Computed values

With HSE, we obtain for InAl5Ag12 (P-62m, hexagonal) a DOS within ~0.4 eV of EF of 0.244 states/eV per atom.

Calculations on HfSi6C3Ge4 (Cm, monoclinic) with GGA-PBEsol yield a mean Hf-site bond distance (CN = 3) of 2.713 Å.

With r²SCAN, we obtain for SbAsTe3 (P21/m, monoclinic) an a-axis length of 7.254 Å, a lattice parameter b of 4.151 Å, a unit-cell parameter c of 11.10 Å, a mass density of 5.859 g/cm^3 and a mean nearest-neighbor separation of 2.850 Å.

With CHGNet 0.3.0 (machine-learned potential), we obtain for CuPt4Ni3 (P4/mmm, tetragonal) (at 5 GPa) an atomic volume of 13.2 A^3/atom.

With DSH, we obtain for LuYH2O2S2 (Pm, monoclinic) (+2.4% biaxial strain in the (001) plane, other dimensions held) a calculated VBM–CBM gap of 4.57 eV.

Calculations on Cs2Rb2KCuSb2 (R-3m) with GGA-PBEsol (remark: doubtful) yield an ε(0) of 16.1.

With r²SCAN, we obtain for Ba2PtNiS6 (Fm-3m) (at 2 GPa) an a-axis length of 9.413 Å, a mass density of 5.740 g/cm^3, a mean nearest-neighbor separation of 2.520 Å, a minimum first-shell distance around Pt of 2.400 Å, a largest Pt–ligand distance in the first coordination shell of 2.400 Å and a change in cell volume of -2.363 %.

With HSE, we obtain for CoRu5Nb2Ta2 (P-1, triclinic) a calculated VBM–CBM gap of 0.00 eV.

Calculations on Pt2Ta (Fd-3m, cubic) with BLYP yield a calculated VBM–CBM gap of 0.00 eV.

With GGA-PBEsol, we obtain for V3PtB4 (Pmmm) (+3% biaxial strain in the (001) plane, other dimensions held) a DOS within ~0.2 eV of EF of 0.801 states/eV per atom, an elastic strain energy of 28.90 meV/atom and an average in-plane stress (tensile positive) of 15.91 GPa.

Calculations on LiPt3Sr2Sb4 (P-4m2, tetragonal) with r²SCAN+SOC yield an atomic volume of 23.5 A^3/atom.

Calculations on Pt2TaSe3Te3 (Cm, monoclinic) (at 8 GPa) with rVV10 yield a DOS within ~0.2 eV of EF of 0.503 states/eV per atom.

Calculations on Pt7Ti (I4/mmm, tetragonal) with PBEsol+DMFT yield a maximum PM-phase persistent d-shell moment of 0.045 μB, a maximum short-time (τ = 0) d-shell moment of 1.543 μB and a quasiparticle mass renormalisation of 1.007.

With PBEsol+SOC, we obtain for PtIrSr2Si2 (P-4m2, tetragonal) a DOS within ~0.2 eV of EF of 0.343 states/eV per atom.

Calculations on 9R-BaSiO3 (-1.5% biaxial strain in the (0001) plane) with GGA-PBEsol yield an electron effective mass m* of 0.43 m₀.

Calculations on Ca2WO4 (I4/mmm) with r²SCAN yield a formation energy from the elements of -2.66 eV per atom.